Calculated properties

[r2SCAN ΔSCF on r2SCAN+rVV10 geometries] bare Rh(111), surface Rh atom (bonded to 9 Rh, and to C and Al of the adsorbate; 0.2 Å above the adsorbate-free surface's top heavy atom) beside intact adsorbed AlMe2(OiPr), coverage 1.01 per nm² (remark: its lab check passed, but had no case like this; partly dissociated, with a bond stretched by over 18%; at best metastable, as a reacted form is lower): core-level Rh 3d5/2 binding energy (from the Fermi level, calibrated to one measured line) = 307.19 eV, core-level Rh 3d5/2 binding-energy shift (relative to the substrate's own line) = -0.02 eV, initial-state part of the Rh 3d5/2 shift (relative to the substrate's own line) = -0.33 eV, final-state (screening) part of the Rh 3d5/2 shift (relative to the substrate's own line) = 0.31 eV